Simulation summary

[r2SCAN meta-GGA] Ta2W3Mo (Cmmm): nearest neighbours (W–Mo) = 2.74 Å, nearest neighbours (Ta–W) = 2.76 Å
[r2SCAN+U] orthorhombic KEuFeO3 (Cmcm): nearest neighbours (Fe–O) = 1.87 Å, nearest neighbours (Eu–O) = 2.39 Å, nearest neighbours (K–O) = 2.92 Å
[r2SCAN meta-GGA] Ta4VRu5 (P4/mmm): nearest neighbours (V–Ru) = 2.57 Å, nearest neighbours (Ta–Ru) = 2.69 Å
[r2SCAN meta-GGA] hexagonal CaPd6Sn (P-6m2): nearest neighbours (Pd–Pd) = 2.79 Å, nearest neighbours (Pd–Sn) = 2.84 Å, nearest neighbours (Ca–Pd) = 2.87 Å
[r2SCAN+rVV10] BaAg2SeS (I4cm): nearest neighbours (Ag–S) = 2.52 Å, nearest neighbours (Ag–Se) = 2.72 Å, nearest neighbours (Ba–S) = 3.04 Å
[r2SCAN+rVV10] monoclinic Cs2KNbBr6 (C2/m): nearest neighbours (Nb–Br) = 2.64 Å, nearest neighbours (K–Br) = 3.08 Å, nearest neighbours (Cs–Br) = 3.66 Å
[r2SCAN+rVV10] monoclinic C12H10Cl2N2 (P21/c): nearest neighbours (C–H) = 1.08 Å, nearest neighbours (C–N) = 1.33 Å, nearest neighbours (C–Cl) = 1.83 Å
[r2SCAN meta-GGA] monoclinic KPr(CO3)2 (C2/c): nearest neighbours (C–O) = 1.27 Å, nearest neighbours (Pr–O) = 2.40 Å, nearest neighbours (K–O) = 2.83 Å
[r2SCAN+rVV10] monoclinic PbMgI4 (C2/m): nearest neighbours (Mg–I) = 2.93 Å, nearest neighbours (Pb–I) = 3.20 Å
[r2SCAN meta-GGA] orthorhombic La3Ni4Zn4 (Immm): nearest neighbours (Ni–Zn) = 2.51 Å, nearest neighbours (La–Ni) = 2.93 Å
[r2SCAN meta-GGA] monoclinic Cs2BaCu3F12 (C2/m): nearest neighbours (Cu–F) = 1.86 Å, nearest neighbours (Ba–F) = 2.63 Å, nearest neighbours (Cs–F) = 2.92 Å
[r2SCAN+U+rVV10] monoclinic GaV2Cl6 (C2/m): nearest neighbours (V–Cl) = 2.43 Å, nearest neighbours (Ga–Cl) = 2.62 Å
[r2SCAN meta-GGA] monoclinic CaTiGeO5 (C2/c): nearest neighbours (Ge–O) = 1.75 Å, nearest neighbours (Ti–O) = 1.88 Å, nearest neighbours (Ca–O) = 2.30 Å
[r2SCAN+rVV10] tetragonal cadmium(II) telluride (I4/m): nearest neighbours (Cd–Te) = 2.77 Å
[r2SCAN meta-GGA] tetragonal MoRuZn (I4mm): nearest neighbours (Mo–Ru) = 2.58 Å, nearest neighbours (Ru–Zn) = 2.65 Å
[r2SCAN+U] monoclinic CaMn2PuO6 (Cm): nearest neighbours (Mn–O) = 1.95 Å, nearest neighbours (Pu–O) = 2.28 Å, nearest neighbours (Ca–O) = 2.32 Å
[r2SCAN meta-GGA] MgCoSb (R-3m): nearest neighbours (Co–Sb) = 2.60 Å, nearest neighbours (Mg–Co) = 2.64 Å
[r2SCAN+rVV10] triclinic C14H12ClN3OS (P-1): nearest neighbours (C–Cl) = 1.73 Å
[r2SCAN+rVV10] monoclinic CsBe2Br5 (C2): nearest neighbours (Be–Br) = 2.11 Å, nearest neighbours (Cs–Br) = 3.68 Å
[r2SCAN+rVV10] monoclinic Tl3OsCl7 (Cm): nearest neighbours (Os–Cl) = 2.33 Å, nearest neighbours (Tl–Cl) = 2.77 Å
[r2SCAN meta-GGA] tetragonal Ba5Mg4Si4 (I4/m): nearest neighbours (Mg–Si) = 2.74 Å, nearest neighbours (Ba–Si) = 3.36 Å
[r2SCAN meta-GGA] tetragonal BaCoRuP2 (I-4m2): nearest neighbours (Co–P) = 2.26 Å, nearest neighbours (Ru–P) = 2.26 Å, nearest neighbours (Ba–P) = 3.37 Å
[r2SCAN meta-GGA] hexagonal CaCuAl (P-62m): nearest neighbours (Cu–Al) = 2.63 Å, nearest neighbours (Ca–Cu) = 2.92 Å
[r2SCAN meta-GGA] rhombohedral Mg2CdOsO6 (R3): nearest neighbours (Os–O) = 1.91 Å, nearest neighbours (Mg–O) = 2.00 Å, nearest neighbours (Cd–O) = 2.17 Å
[r2SCAN meta-GGA] rhombohedral CeLu3Ru3 (R3m): nearest neighbours (Ce–Ru) = 2.54 Å, nearest neighbours (Lu–Ru) = 2.78 Å
[r2SCAN+rVV10] triclinic C16H17N3O3 (P-1): nearest neighbours (C–H) = 1.08 Å, nearest neighbours (C–O) = 1.22 Å, nearest neighbours (O–N) = 1.24 Å, nearest neighbours (N–N) = 1.28 Å, nearest neighbours (C–N) = 1.38 Å, nearest neighbours (C–C) = 1.39 Å
[r2SCAN meta-GGA] hexagonal Zr6IrIn2 (P-62m): nearest neighbours (Zr–Ir) = 2.68 Å, nearest neighbours (Zr–In) = 3.05 Å
[r2SCAN meta-GGA] orthorhombic Gd2Co2Al (Immm): nearest neighbours (Co–Co) = 2.30 Å, nearest neighbours (Co–Al) = 2.57 Å, nearest neighbours (Gd–Co) = 2.96 Å
[r2SCAN+rVV10] monoclinic Yb(O2)F2 (C2/m): nearest neighbours (O–O) = 1.30 Å, nearest neighbours (Yb–F) = 2.26 Å
[r2SCAN meta-GGA] Co6Sn4B (P63/mmc): nearest neighbours (Co–B) = 1.94 Å, nearest neighbours (Co–Sn) = 2.59 Å
[r2SCAN meta-GGA] Lu3Ru2Cu (P4/mmm): nearest neighbours (Lu–Ru) = 2.82 Å, nearest neighbours (Lu–Cu) = 2.93 Å
[r2SCAN+rVV10] Y2Te5 (Cmcm): nearest neighbours (Te–Te) = 3.08 Å, nearest neighbours (Y–Te) = 3.13 Å